With DFT-PBEsol, we obtain for N atom adsorption on the (0001) surface of Ru (ruthenium) [P63/mmc, no. 194] (unreconstructed vicinal (01-19) surface with alternating A and B steps, mean terrace width 10.5 Å, N in an hcp site at the close-packed B step (triangular microfacet), bound to 2 terrace and 1 step-foot Ru atoms, one N per 8.1 Å of step length) (remark: converged only to about 0.04 eV) a work function change relative to the clean surface of 0.01 eV.
With DFT-PBEsol, we obtain for adsorbed atomic Cl on the (111) surface of Cu [Fm-3m] (unreconstructed, with the A step (close-packed, with a square microfacet), on the vicinal (557) surface with terraces 12.4 Å wide, one Cl per 7.6 Å of step, with Cl in the terrace's middle, in an hcp hollow, bonded to 3 Cu of the terrace) (remark: converged only to about 0.04 eV) a work function change relative to the clean surface of 0.09 eV.